{"formula": "WSb", "sg": "P63/mmc", "case": "keeping the CrSb lattice", "xc": "DFT (LDA)", "calculated bandgap energy [eV]": 0.0}
{"formula": "Bi2FeAlO6", "sg": "R3", "case": "(0001) plane strained biaxially by -2%", "xc": "PET-OMat-S (machine-learned potential)", "remark": "not the ground state", "volume per atom [Å³ per atom]": 12}
{"formula": "PbCuO2", "sg": "P4/nmm", "case": "(001) plane strained biaxially by -1.6%", "xc": "DFT (LDA)", "N(E) within ~0.2 eV of EF [states/eV per atom]": 0.262, "strain-induced change in total energy [meV atom⁻¹]": 6.491, "direction-averaged in-plane stress σip (positive for tension) [GPa]": -4.619}
{"formula": "ordered NiGe0.5Si0.5", "sg": "Pmc21", "case": "(001) plane strained biaxially by -3%", "xc": "DFT (LDA)", "calculated bandgap energy [eV]": 0.0}